DFT results

We ran ωB97M-V//PBE0-D3(BJ) on the gas-phase reaction Ru(CO)4(N2) → Ru(CO)4 + N2 (remark: this method missed its lab check) and found that its ΔG_rxn at 298 K and 1 bar is -16 kJ mol⁻¹.
We ran ωB97M-V//PBE0-D3(BJ) on the gas-phase reaction [B(CF3)3]2 → 2 B(CF3)3 (remark: not checked against measurements; a species has a lower, rearranged form; the dimer is a loose pair) and found that its ΔG_rxn at 298 K and 1 bar is -19 kJ mol⁻¹.